First-principles data

[DD-PBE0 on HSE06 geometries] hexagonal lanthanum(III) oxide, Zn at the La position, charge +1, spin 1, about Cs symmetry, nucleus: Zn with 4 O at 2.00 to 2.09 Å, part of the defect, 3.34 Å from the atom with the most spin (remark: a lower, rearranged state exists; the isotropic part lacks core polarization): ⁶⁷Zn isotropic hyperfine interaction A_iso = -2.11 MHz, Zn-67 anisotropic HFCC A_dip (A∥ = A_iso + 2A_dip) = 0.05 MHz